Simulation summary

compound & system & functional & remark & energy change from the stoichiometric interface (relative to H2 at 0 K, uncorrected) [eV per H added] \\
\hline
ferroelectric o-phase (Pca21) Hf$_{0.5}$Zr$_{0.5}$O$_2$ (111) layer between two grounded Ru (0001) contacts & t$_{FE}$ = 6 cation layers, ordered cations, hcp-Ru strained to the FE lattice, abrupt monodomain model, P vs. cubic fluorite, 1/2 extra H per outermost cation at the FE/top electrode interface, P$_{up}$ state & PBEsol on r2SCAN+rVV10 geometries & not checked against measurements; includes any change in the interface's reconstruction & -0.61 \\